cyclo[C(C(C)(CH$_{3}$))CCHC(CH$_{3}$)(O)CHCH](ads) → cyclo[C(C(C)(CH$_{2}$))CCHC(CH$_{3}$)(O)CHCH](ads) + H(ads) on Ru(10-11) by r2SCAN+rVV10//rev-vdW-DF2 (remark: the same calculation in rev-vdW-DF2 missed its lab check) → activation energy (E$_{a}$) relative to the adsorbed reactant state 0.57 eV
decomposition of adsorbed CHCCCHO to adsorbed CCCHO and adsorbed CH on the Mo(110) surface by rev-vdW-DF2 (remark: this method missed its lab check) → activation energy (E$_{a}$) relative to the adsorbed reactant state 0.72 eV